Computed values

| formula | space group | system | functional | calculated E_g^dir [eV] |
|---|---|---|---|---|
| Cs3Au2I | Immm | on the lattice of Cs3Au2Br | WC | 2.821 |